Computed values

Task: estimate the r2SCAN+SOC result for trigonal HfZrCSb (No. 164) (remark: doubtful: it includes the strain energy of another functional's geometry).
Answer: enthalpy of formation -0.90 eV atom⁻¹

Task: estimate the r2SCAN+rVV10 result for monoclinic ordered CSi$_{0.5}$Ge$_{2.5}$ (No. 6) (remark: doubtful: it includes the strain energy of another functional's geometry).
Answer: alloy formation enthalpy from the Pmmn parent compounds CSi$_{3}$ and CGe$_{3}$ 3.450 meV/atom

Q: What does DFT (LDA) give for Ir substituting for Os in OsHCl6 (C2/m) (1 in 4)?
A: The M$_{tot}$ per cell is 1 μ_B and the maximum atom-resolved spin moment is 1.488 μ_B.

Task: estimate the DFT (LDA) result for VIr3 (P63/mmc).
Answer: density of states N(E) averaged over approximately E$_{F}$ ± 0.4 eV 0.509 states/eV per atom

Task: estimate the PET-OMat-S (machine-learned potential) result for tetragonal Cs$_{5}$HBr$_{4}$ (No. 139).
Answer: enthalpy of formation -1.55 eV atom⁻¹

Task: estimate the HSE06+D3 result for trigonal GeGaBiSe (No. 156).
Answer: lattice constant a 4.039 Å, cell length c 8.137 Å, theoretical density 6.216 g/cm^3, average nearest-neighbor distance 2.518 Å and mean Se–neighbor distance (3 nearest neighbors) 2.544 Å

Q: What does hybrid DFT (HSE06) give for the neutral Y self-interstitial (Y$_\text{i}$) in trigonal Mg$_{3}$Y$_{3}$PdAuCu (No. 143) (27-site supercell, all Δμ = 0 relative to the elemental phases) (remark: doubtful: it includes the strain energy of another functional's geometry)?
A: The formation energy is 3.02 eV.

Task: estimate the WC result for the tetragonal Rb$_{2}$KTcO$_{4}$(100) surface (No. 82) (12.7 Å thick film).
Answer: electron affinity χ 2.19 eV

Task: estimate the DFT (PBEsol) result for a neutral Si vacancy (V$_\text{Si}$) (site 2 of 4) in tetragonal NbW$_{3}$Si$_{8}$ (No. 123) (48-site supercell, all Δμ = 0 relative to the elemental phases).
Answer: formation energy 3.00 eV

Task: estimate the hybrid DFT (HSE06) result for tetragonal MnIr$_{4}$ (No. 87) (remark: not the ground state).
Answer: magnetization M 0.75 Bohr magnetons per atom

Q: What does sX-LDA give for a 2D form of monoclinic AsP$_{5}$ (No. 8) (2 ML)?
A: The calculated energy gap is 0.96 eV.

Q: What does r2SCAN+rVV10 give for a Ge-on-Si substitution (Ge$_\text{Si}$) in orthorhombic Ti$_{3}$Si (No. 63) (1 out of 8) (remark: doubtful: the cells may differ in a second way, such as a distortion that only some of them made, so their differences needn't come from the stated change)?
A: The density of states N(E) averaged over approximately E$_{F}$ ± 0.4 eV is 0.980 states/eV per atom.